Within transition-state theory on r2SCAN+rVV10, the etch step (*Ge)(*GeH)(*Si)Si(OH) + HF(g) + HF(g) → (*GeH)(*Si)SiF(OH) + *GeH + HF(g) (HF breaking the Si-Ge back bond, with a second HF as the proton's relay) on Si0.5Ge0.5(100), with OH on each dimer's Si and H on its Ge, on alternate sides of the row (at the Si that starts bonded to O at 1.66, Si at 2.36, Ge at 2.39 and Ge at 2.47 Å, whose 2.39 Å bond breaks, 1.22 nm² cell) (remark: this method missed its lab check on barriers; one random arrangement of the alloy) is found to have a log10(k/s⁻¹) for barrier crossing from the adsorbed state at 25 °C of -12.8, a log10(k/s⁻¹) for barrier crossing from the adsorbed state at 250 °C of -1.8 and a log10(k/s⁻¹) for barrier crossing from the adsorbed state at 600 °C of 4.1.
Within PBE0-D3(BJ)/SMD//B3LYP-D4, the breaking of the In-As bond in a cluster model of InAs, In(OH)2(H2O)-AsH2, on reaction with OH⁻ in the aqueous phase (3 further explicit waters, etchant at 1 mol/L, an alternative to the lowest path found, hydrolysis) (remark: this method missed its lab check; the metal has fewer neighbors than in many solids, so may react far more easily than its film; the metal may hold too few waters; ωB97M-V's barriers on metals are below measured ones) is found to have a ΔG‡ at 25 °C (maximum rise in G from the reactants or any prior minimum) of 111.1 kJ mol⁻¹.
Within CCSD(T) with measured sublimation enthalpies and rev-vdW-DF2's formation energy of the solid, the reaction Ti(N(CH3)2)2Cl2(g) + 3/2 Si2H6(g) → TiSi2(s) + 2 CH3NCH2(g) + SiCl2(g) + 11/2 H2(g) is found to have a ΔH(298 K) of reaction of 3.11 eV.
Within r2SCAN + T-matrix and Boltzmann transport, Y on Ge's site in diamond-cubic Ge (Fd-3m) (charge +1, Y relaxed off the site, no free-carrier scattering) (remark: this method missed its lab check on dopants that give free carriers; rough, as an atom is too loosely held to be harmonic; sensitive to a small gap between the defect's levels) is found to have a critical defect density nc for a 10% loss of lattice thermal conductivity (LTC) at 300 K of 2.3e+18 cm^-3 and a critical defect density nc for a 50% loss of lattice thermal conductivity (LTC) at 300 K of 4.5e+19 cm^-3.
Within CCSD(T)//ωB97X-D3(BJ), the gas-phase ion-pair formation e⁻ + InMe(NHMe) → InMe⁻ + NHMe⁺ (rearranged) + e⁻ (remark: not checked against measurements) is found to have a thermochemical onset at 0 K of 7.11 eV.
Within r2SCAN+rVV10, a free-standing (0001) film of 8 cation layers cut from α (corundum, R-3c) Al2O3 (indexed on a 4.8 × 4.8 × 13.0 Å cell, with 2 HF taken up on each face per 20 Å² cell) (remark: not checked against measurements) is found to have a surface energy γ (mean of both faces, relative to the crystal and free HF at 0 K) of -0.79 J/m2, an excess energy over the bulk corundum-type α phase (space group R-3c) and isolated HF at 0 K of -120.7 meV per cation and an adsorption energy per HF relative to the bare film (negative if favorable) of -1.794 eV.
Mg on Si's site in 4H-SiC (P63mc) (on the 2a site with 4 C neighbours at a mean 1.88 Å) was studied in HSE06 (remark: a lower state may be missing; the host's gap may be too narrow), where its trap level Et − Ev (0/−) equals 0.70 eV, its trap depth Ec − Et (0/−) equals 2.44 eV, its trap level Et − Ev (−/2−) equals 1.20 eV and its trap depth Ec − Et (−/2−) equals 1.94 eV.
The removal of one surface atom as SiI(g) on H-terminated Si(111) surface, one H atop each top Si atom, after I substitution of 5.2 H nm⁻² (1.15 nm² cell) was studied in HSE06//r2SCAN+rVV10 (remark: not checked against measurements; an upper bound), where its energy cost of removal at the easiest site found, with any ligands abstracted from the surface equals 5.89 eV.
amorphous In-Ga-Zn oxide (In:Ga:Zn = 1:3:6) (defect-free) was studied in HSE06 ΔSCF on r2SCAN geometries (remark: such values missed their lab check; a learned potential made the glass), where its change in the mean binding-energy difference O 1s less In 3d (relative to crystalline In2O3, highest of 4 quenched samples) equals 0.33 eV, its 1σ scatter of the shift in mean BE(O 1s) − mean BE(In 3d) over 4 quenched structures equals 0.13 eV, its change in the mean binding-energy difference O 1s less Zn 2p (relative to crystalline ZnO, mean over 4 quenched samples) equals -0.21 eV, its change in the mean binding-energy difference O 1s less Zn 2p (relative to crystalline ZnO, lowest of 4 quenched samples) equals -0.22 eV, its change in the mean binding-energy difference O 1s less Zn 2p (relative to crystalline ZnO, highest of 4 quenched samples) equals -0.20 eV and its 1σ scatter of the shift in mean BE(O 1s) − mean BE(Zn 2p) over 4 quenched structures equals 0.01 eV.
the reaction NH3* + O* → NH2* + OH* on W(110) was studied in harmonic transition-state theory on optB88-vdW//rev-vdW-DF2 (remark: the same calculation in rev-vdW-DF2 missed its lab check on barriers; a lower minimum lies just before the saddle), where its common logarithm of the rate constant of the forward reaction in s⁻¹ per site, at 200 °C and unit coverages equals 2.6, its common logarithm of the rate constant of the forward reaction in s⁻¹ per site, at 300 °C and unit coverages equals 4.3 and its common logarithm of the rate constant of the forward reaction in s⁻¹ per site, at 400 °C and unit coverages equals 5.5.
Within RPBE//rev-vdW-DF2, the bond-scission step SiClN(C(CH3)(NCH(CH3)2))(CH(CH3)2)(ad) → Cl(ad) + SiN(C(CH3)(NCH(CH3)2))(CH(CH3)2)(ad) on the Si-terminated (111) facet of NiSi2 is found to have a forward barrier Ea,fwd, referenced to the adsorbed reactant of 0.53 eV.
Within HSE06, O vacancy in amorphous In–Zn–O with a cation ratio In:Zn of 1:2 (mean over 9 sites with 2 In + 2 Zn around the O site) (remark: a learned potential made the glass; probably too shallow; leaves out levels buried in the valence band; some of its traps are shallow in r2SCAN, and may ionise in a larger cell) is found to have an occupied defect-state KS energy minus CBM energy, charge 0 of -0.93 eV.
substitutional F at the O site in a-InGaZnO with In:Ga:Zn = 1:1:2 (charge -1, as a fluoride ion, with two electrons trapped near it, with F bonded to Zn at 1.96 Å, Zn at 2.08 Å, Zn at 2.27 Å) was studied in r2SCAN (remark: a learned potential made the glass; in a larger cell the conduction band may take its electrons), where its highest harmonic vibrational frequency of the defect atoms (host fixed) equals 390 cm-1 and its net Bader charge of that fluorine atom equals -0.80 e.
Within PBE0-D3(BJ)/SMD//B3LYP-D4 with no outer waters and a literature proton hydration energy, the aqueous half-reaction [Cu(C2H8N2)2(H2O)2]²⁺ + e⁻ ⇌ [Cu(C2H8N2)2]⁺ + 2 H2O (ligand, in any protonation state: ethylenediamine) (remark: the same calculation in ωB97M-V/SMD missed its lab check; the method's mean absolute error on like measurements is 0.38 V) is found to have an E⁰ vs. standard hydrogen electrode of -0.36 V.
Within transition-state theory on r2SCAN+rVV10, MoCl5 adsorbed on a full inhibitor layer of acetylacetone (enol) (bound by Hacac + OH* → C5H7O2* + H2O; 2.8 per nm²), less one molecule per cell, on Cu2O(100) with 5.6 bridging OH per nm² (a model of copper's native oxide) (1.43 nm² cell, gas at 10 Pa) (remark: not checked against measurements; with estimated vibrations) is found to have a lg θeq for molecular adsorption at 400 °C, with no reactions considered of 0.0.
Within scalar-relativistic CCSD(T), a single gas-phase pair of neutral Li and Sb atoms (lowest electronic state found, relative to the separate atoms) (remark: not checked against measurements) is found to have a pair interaction energy at an interatomic distance of 0.35 Å of 893.4 eV, a pair interaction energy at an interatomic distance of 0.4 Å of 636.7 eV, a pair interaction energy at an interatomic distance of 0.45 Å of 470.0 eV, a pair interaction energy at an interatomic distance of 0.5 Å of 357.4 eV, a pair interaction energy at an interatomic distance of 0.6 Å of 217.5 eV and a pair interaction energy at an interatomic distance of 0.7 Å of 134.2 eV.